{"compound": "Pt2In2Te5", "space_group": "P2/m", "method": "r²SCAN+rVV10", "calculated band gap [eV]": 0.0}
{"compound": "(100) LiAgF4 surface", "space_group": "Pbcm, no. 57", "method": "r2SCAN", "ionization energy [eV]": 9.3}
{"compound": "Ca3Si4", "space_group": "P6_3/m, no. 176", "method": "r2SCAN", "density [g/cm³]": 2.47, "energy above competing phases [meV/atom]": -1, "cohesive energy [eV/atom]": 4.09}
{"compound": "Ni9Ge", "space_group": "Amm2, no. 38", "method": "r2SCAN", "shear modulus [GPa]": 75, "Young's modulus [GPa]": 202}
{"compound": "CaCO3", "space_group": "P2_12_12_1, no. 19", "method": "an optimally tuned hybrid", "calculated band gap [eV]": 9.4}
{"compound": "Cu3NiO5", "space_group": "C2/m", "method": "r²SCAN+U", "remark": "the magnetic order is undecided", "net magnetic moment [μB/atom]": 0.0}
{"compound": "Ti5W3In2", "space_group": "P4/mmm, no. 123", "method": "r2SCAN", "largest atomic moment [μB]": 0.48, "magnetisation [T]": 0.00, "size of the spin polarisation at Fermi level [%]": 0.00, "lead of parallel spins over the best other order [meV per magnetic atom]": -4}
{"compound": "Cu2Se", "space_group": "P42_12, no. 90", "method": "r²SCAN+rVV10", "density [g/cm³]": 6.38, "energy above competing phases [meV/atom]": 59, "cohesive energy [eV/atom]": 3.75, "states at Fermi level [per eV per atom]": 0.02, "experiment": "Cu2Se (phase not stated): density = 6.84 g/cm³ (294 K), cohesive energy = 3.34 eV per atom (heats of formation)"}
{"compound": "HfCrSn2", "space_group": "Pmma", "method": "r2SCAN", "volume [Å³/atom]": 20}
{"compound": "Ag7Zn7Fe3GaO3F27", "space_group": "P3, no. 143", "method": "r2SCAN", "density [g/cm³]": 5.57, "energy above competing phases [meV/atom]": 29, "cohesive energy [eV/atom]": 3.75}
{"compound": "Zn2Ru2O5", "space_group": "Cmc21", "method": "r2SCAN", "formation energy [eV/atom]": -1.0}
{"compound": "HfTaW2", "space_group": "R3m, no. 160", "method": "r2SCAN", "calculated band gap [eV]": 0.0}
{"compound": "ScNi2Pd4", "space_group": "Cmmm", "method": "r2SCAN", "shear modulus [GPa]": 63, "Young's modulus [GPa]": 168}
{"compound": "Mn3Fe9O16", "space_group": "P-4m2, no. 115", "method": "r²SCAN+U", "volume [Å³/atom]": 11}
{"compound": "In4Si", "space_group": "Cmcm", "method": "r2SCAN", "volume [Å³/atom]": 25}
{"compound": "HfTa2W2B4C3", "space_group": "P-6m2, no. 187", "method": "PBEsol", "volume [Å³/atom]": 10}
{"compound": "Ti4CrZn3Ga8", "space_group": "P4/mmm", "method": "PBEsol", "remark": "the magnetic order is undecided", "net magnetic moment [μB/atom]": 0.0}
{"compound": "Ti2Ni4P3", "space_group": "P-3m1", "method": "r²SCAN+rVV10", "remark": "the magnetic order is undecided", "largest atomic moment [μB]": 0.43, "magnetisation [T]": 0.16, "size of the spin polarisation at Fermi level [%]": 16, "lead of parallel spins over the best other order [meV per magnetic atom]": 4}
{"compound": "Pd5Te4", "space_group": "P2, no. 3", "method": "r²SCAN+rVV10", "net magnetic moment [μB/atom]": 0.0}
{"compound": "CrMn2Pd", "space_group": "I-4m2, no. 119", "method": "r2SCAN", "density [g/cm³]": 7.53, "energy above competing phases [meV/atom]": 51, "cohesive energy [eV/atom]": 3.73, "states at Fermi level [per eV per atom]": 0.47}
{"compound": "InSnTe", "space_group": "R-3m", "method": "r²SCAN+rVV10", "density [g/cm³]": 5.58, "energy above competing phases [meV/atom]": 16, "cohesive energy [eV/atom]": 3.15}
{"compound": "CrRuO4", "space_group": "Cmmm, no. 65", "method": "r²SCANh", "density [g/cm³]": 5.97, "energy above competing phases [meV/atom]": 13}
{"compound": "Ti4MnN2", "space_group": "Cmcm, no. 63", "method": "r2SCAN", "bulk modulus [GPa]": 174}
{"compound": "(301) Ti4VNi2Cu surface", "space_group": "P4/mmm, no. 123", "method": "r2SCAN", "surface energy [J/m2]": 2.1}